DFT results

Within DFT-r2SCAN, Ti₂CoGa₃ (No. 194) is found to have an imaginary part of the interband dielectric function at 0.5 eV of 38, an imaginary part of the interband dielectric function at 0.75 eV of 50, an imaginary part of the interband dielectric function at 1 eV of 40, an imaginary part of the interband dielectric function at 1.25 eV of 27, an imaginary part of the interband dielectric function at 1.5 eV of 23 and an imaginary part of the interband dielectric function at 2 eV of 24.

Within DFT-r2SCAN, Ag₂ZnGaS₄ (No. 82) is found to have an imaginary part of the interband dielectric function at 0.5 eV of 14, an imaginary part of the interband dielectric function at 0.75 eV of 4.9, an imaginary part of the interband dielectric function at 1 eV of 4.4, an imaginary part of the interband dielectric function at 1.25 eV of 3.7, an imaginary part of the interband dielectric function at 1.5 eV of 1.4 and an imaginary part of the interband dielectric function at 2 eV of 0.81.

Within DFT-r2SCAN, CaAuIn₃ (No. 11) is found to have an imaginary part of the interband dielectric function at 3 eV of 13 and an imaginary part of the interband dielectric function at 5 eV of 3.2.

Within DFT-r2SCAN, CaYPtGa (No. 38) is found to have an imaginary part of the interband dielectric function at 3 eV of 8.3 and an imaginary part of the interband dielectric function at 5 eV of 5.0.

ScMgZn₁₇ (No. 160) was studied in DFT-r2SCAN, where its imaginary part of the interband dielectric function at 3 eV equals 17 and its imaginary part of the interband dielectric function at 5 eV equals 3.5.

Pt₆AlGe (No. 123) was studied in DFT-r2SCAN, where its imaginary part of the interband dielectric function at 3 eV equals 21 and its imaginary part of the interband dielectric function at 5 eV equals 6.7.

Within DFT-r2SCAN, La₂Pd₂SiP (No. 187) is found to have an imaginary part of the interband dielectric function at 0.5 eV of 21, an imaginary part of the interband dielectric function at 0.75 eV of 29, an imaginary part of the interband dielectric function at 1 eV of 31, an imaginary part of the interband dielectric function at 1.25 eV of 23, an imaginary part of the interband dielectric function at 1.5 eV of 14 and an imaginary part of the interband dielectric function at 2 eV of 13.

LaMg3Zn (P21/m) was studied in DFT-r2SCAN, where its imaginary part of the interband dielectric function at 0.5 eV equals 105, its imaginary part of the interband dielectric function at 0.75 eV equals 72, its imaginary part of the interband dielectric function at 1 eV equals 50, its imaginary part of the interband dielectric function at 1.25 eV equals 35, its imaginary part of the interband dielectric function at 1.5 eV equals 29 and its imaginary part of the interband dielectric function at 2 eV equals 20.